Computed values

- Fe4CuAl5 (space group P4/m, No. 83): DFT-r2SCAN G-modulus 82 GPa, Young modulus 205 GPa
- NbCuAu3As3 (space group P3, No. 143): r2SCAN+rVV10 ΔH_f 0.00 eV/atom
- MgTa2O4 (space group Pnnm, No. 58): DFT-r2SCAN bulk modulus K 187 GPa
- Ca2Y2O5 (space group P-3m1, No. 164): DFT-r2SCAN V/N 13.9 A^3/atom
- NiPd6Se4 (space group P21212, No. 18): DFT-r2SCAN ΔH_f -0.25 eV/atom
- AgSbTe (space group P2/c, No. 13): r2SCAN+rVV10 density 6.48 g/cm³, energy above the lowest-energy combination of other phases 71 meV per atom, cohesion energy 2.83 eV/atom, D(E_F) 0.00 per eV per atom
- (110) B2 TiRe surface: DFT-r2SCAN γ_surf 2.92 J/m2
- CrS (space group Cmcm): DFT-r2SCAN G-modulus 36 GPa, Young modulus 90 GPa
- InGa7As8 (space group F-43m), (331) surface: DFT-r2SCAN (remark: may be polar) γ_surf 0.87 J/m2
- (110) V4Pd surface (space group I4/m, No. 87): r2SCAN+rVV10 γ_surf 2.73 J/m2
- Ag3RhHfO5 (space group P-1, No. 2): r2SCAN+rVV10 V/N 13.0 A^3/atom
- Ni3Sc2O6 (space group C2/m, No. 12): r2SCAN+U ΔH_f -2.39 eV/atom